Calculated properties

r2SCAN meta-GGA gives a (310)-oriented CuAu₃ surface in I4̄3m a specific surface energy of 1.07 J/m2.